First-principles data

With r²SCAN+rVV10, we obtain for a PdBi2 contact to single-layer WS2 an unrelaxed W_sep of 0.348 J/m^2, an interlayer distance of 3.466 angstrom, a contact work function of 3.806 eV and a vacuum level change (sheet-covered minus bare surface) of 0.408 eV.
With r²SCAN+rVV10 with HSE06 band edges, we obtain for GaS on ZrSe2 (remark: this method failed a lab check: barrier for holes) a VBO (ZrSe2 − GaS) of 0.845 eV.
With r²SCAN+rVV10, we obtain for bilayer WFeCl5 a reversible work of separation per unit interface area of 0.216 J/m^2, a shear stiffness K_s of 11.1 GPa/nm and a gap between the layers' outermost nuclei of 2.633 angstrom.
Calculations on Fm-3m HfO2(110) on R-3c IrF3(10-14) with r²SCAN+rVV10 yield a work of separation (WoS) of 3.46 J/m^2, a shortest interatomic distance across the interface of 2.01 angstrom and an interfacial dipole of -2.98 eV.
Calculations on a film of Cu6Sn5 (100) on ScF3 (110) with r²SCAN+rVV10 with HSE06 band edges (remark: this method failed a lab check: a barrier's change between two metals on one substrate) yield an n-type Schottky barrier height of 1.97 eV and a p-type Schottky barrier height of 6.82 eV.
With DFT (r2SCAN), we obtain for TiN(001)/In0.5Ga0.5As(001) heterojunction with O replacing As at the interface (1.44×10¹⁴ atoms/cm²) (remark: the Fermi level reaches a band edge; an idealized interface; this method failed its lab check on Si and Ge) an electron Schottky barrier height of -0.54 eV and a p-type Schottky barrier height of 0.83 eV.
Calculations on Mo3Ge on c-BN(001) with DFT (r2SCAN) yield an interfacial energy of 4.24 J/m^2.
Calculations on a film of NbRh3 (110) on BeTe (110) with r²SCAN+rVV10 with HSE06 band edges (remark: this method failed a lab check: a barrier's change between two metals on one substrate) yield an n-type Schottky barrier height of 1.73 eV and a p-type Schottky barrier height of 0.65 eV.
Calculations on Rh2Si on Si (111), with interfacial Ba with r²SCAN with HSE06 band edges (remark: this method failed its lab check) yield an n-type Schottky barrier height of 0.55 eV and a p-type Schottky barrier height of 0.57 eV.
With hybrid DFT (HSE06), we obtain for Pd dopant on the interfacial Mo site of the MoSi2(110)/Si(001) contact (1.12×10¹⁴ atoms/cm²) (remark: another sort of site lies lower; a nearly equal site gives another shift; an idealized interface; the same calculation in r2SCAN failed its lab check) an energy at an interstitial site in the interface with respect to the main interfacial site of -0.71 eV, an energy at the Mo site in the second atomic layer of MoSi2 relative to the main interface site of -0.03 eV and an E_rel (Mo site, MoSi2 interior, main interface site = 0) of 1.52 eV.
Calculations on a film of MoC (11-20) on Ga7Te10 (01-12) with r²SCAN+rVV10 with HSE06 band edges (remark: this method failed a lab check: a barrier's change between two metals on one substrate) yield an n-type Schottky barrier height of 0.76 eV and a p-type Schottky barrier height of 0.73 eV.
Calculations on ScB2 (0001) on SrTa4O11 (10-12) with r²SCAN+rVV10 (remark: this method failed a lab check: work of separation) yield a work of separation (WoS) of 2.83 J/m^2.
With r²SCAN+rVV10 with HSE06 band edges, we obtain for BaHI (001) covered by rhombohedral MoS2 (0001) a VBO (MoS2 − BaHI) of 0.24 eV and a CBO (MoS2 − BaHI) of -1.84 eV.
With r²SCAN+rVV10 with HSE06 band edges, we obtain for a film of In (110) on MgH2 (100) (remark: this method failed a lab check: a barrier's change between two metals on one substrate) an n-type Schottky barrier height of 1.48 eV and a p-type Schottky barrier height of 3.40 eV.
With DFT (r2SCAN), we obtain for Ta2Co on α-Ga2O3 (0001) an interfacial energy of -1.51 J/m^2.
With hybrid DFT (HSE06), we obtain for NiGe(212)/Ge(001) interface with Sb substituted for Ge (1.55×10¹⁴ atoms/cm²) (remark: a coarse k-mesh; an idealized interface; the same calculation in r2SCAN failed its lab check) a ΔΦ_Bn (doped − undoped) of -0.13 eV.
With r²SCAN+rVV10 with HSE06 band edges, we obtain for I4/mmm WSi2(001) on R3m GeTe(11-20) (remark: this method failed a lab check: a barrier's change between two metals on one substrate) an n-type Schottky barrier height of 0.59 eV.
Calculations on a bilayer with PtTe2 on top of MoTe2 with HSE06 with r²SCAN's spin-orbit shift yield a calculated bandgap of MoTe2 of 1.367 eV and a calculated bandgap of PtTe2 of 0.646 eV.
Calculations on LaRh (010) on CuPN2 (101) with r²SCAN+rVV10 (remark: this method failed a lab check: work of separation) yield a work of separation (WoS) of 3.12 J/m^2.
With r²SCAN+rVV10, we obtain for PbI2 on arsenene an interfacial binding energy (E_b) of 9.49 meV/Å², an interlayer distance of 3.762 angstrom and an interfacial dipole of -0.059 eV.
Calculations on PbSe (110) covered by CdCN2 (01-12) with r²SCAN+rVV10 with HSE06 band edges yield a VBO (CdCN2 − PbSe) of -1.10 eV.
With r²SCAN+rVV10, we obtain for P-4m2 HgCdTe2(001) [zincblende (100)] on Imm2 SrSi6N8(100) a work of separation (WoS) of 0.64 J/m^2, a shortest interatomic distance across the interface of 2.05 angstrom and an interfacial dipole of -0.99 eV.
Calculations on Ru3Re on amorphous Al2O3 with DFT (r2SCAN) (remark: a learned potential made the glass) yield an electrode work function (WF) after interface cleavage of 4.426 eV and a rigid work of separation of 1.568 J/m^2.
Calculations on LuSi on CdS (000-1) with r²SCAN with HSE06 band edges (remark: this method failed its lab check) yield an n-type Schottky barrier height of -0.23 eV and a p-type Schottky barrier height of 2.39 eV.
Calculations on SrGe on AlSb (001) with r²SCAN with HSE06 band edges (remark: this method failed its lab check) yield an n-type Schottky barrier height of 0.79 eV and a p-type Schottky barrier height of 0.78 eV.
Calculations on LaCrO3 (110) on FeSe2 (001) with r²SCAN+rVV10 yield a work of separation (WoS) of 1.54 J/m^2, a shortest interatomic distance across the interface of 1.94 angstrom and an interfacial dipole of -1.07 eV.
Calculations on MoSi2(001)/Si(110) interface with Se substituted for Si (1.59×10¹⁴ atoms/cm²) with hybrid DFT (HSE06) (remark: the contact is strongly strained; the reference site may not be converged; an idealized interface; the same calculation in r2SCAN failed its lab check) yield an energy of segregation from the silicon interior to the interface of -1.68 eV, a segregation energy E_seg from the MoSi2 interior of -1.61 eV and a partitioning energy (bulk MoSi2 minus bulk Si) of -0.08 eV.
Calculations on a film of LaSb (100) on PdS (001) with r²SCAN+rVV10 with HSE06 band edges (remark: this method failed a lab check: a barrier's change between two metals on one substrate) yield an n-type Schottky barrier height of -0.24 eV and a p-type Schottky barrier height of 1.12 eV.
Calculations on YNi3 on 4H-SiC (0001) with DFT (r2SCAN) yield an interfacial energy of 1.00 J/m^2.
With r²SCAN with HSE06 band edges, we obtain for crystalline Nb3Au on amorphous HfO2 with 4.5 O/nm² between them (remark: a learned potential made the glass; doubtful) a p-type Schottky barrier height of 3.964 eV.
Calculations on P4/mbm YB4(100) on P-6m2 WN(10-10) with r²SCAN+rVV10 yield a work of separation (WoS) of 2.13 J/m^2, a shortest interatomic distance across the interface of 1.53 angstrom and a contact potential across the interface of -1.27 eV.
With r²SCAN+rVV10 with HSE06 band edges, we obtain for Si (111) covered by Ge (111) (remark: not checked against measurements) a VBO (Ge − Si) of 0.86 eV and a CBO (Ge − Si) of 0.42 eV. As measured, the interface of Si with Ge has a valence band offset of 0.228 eV (in size, 298 K, n-Ge on p-Si heterojunction, capacitance-voltage) and a conduction band offset of 0.24 eV (in size, 298 K, n-Ge on p-Si heterojunction, capacitance-voltage).